Within r2SCAN meta-GGA, the (110) surface plane of tetragonal Ta₂Ni₃ in P4/nmm (8.9 Å slab) is found to have an electronic density of states near the Fermi level (within about 0.2 eV) of 0.578 states/eV per atom.
Within DFT (PBEsol), the (110) surface plane of tetragonal TaMoN in P4/nmm (6.5 Å slab) is found to have an electronic density of states near the Fermi level (within about 0.2 eV) of 0.548 states/eV per atom.
The (010) surface plane of orthorhombic Ag₃TeSe₄ in Pmn2₁ (14.5 Å slab) was studied in r2SCAN meta-GGA, where its electronic density of states near the Fermi level (within about 0.2 eV) equals 0.534 states/eV per atom.
Within DFT (PBEsol), a (100) film of VWRu (about 8 Å thick, with Ni for the outermost Ru) is found to have an electronic density of states near the Fermi level (within about 0.2 eV) of 1.041 states/eV per atom.